Calculated properties

formula & system & method & remark & adsorption energy of the pre-reaction complex (negative if exothermic) [eV] \\
\hline
α-cristobalite SiO2(101) with 4.9 F per nm² & etch step (*O)SiF3 + ClF3(g) → *OClF2 + SiF4(g) (ClF3 breaking the last Si-O back bond; once the site has reacted with 2 HF), 1.63 nm² cell & HSE06-D3(BJ)//r2SCAN+rVV10 with a CCSD(T) cluster correction & not checked against measurements & -0.38 \\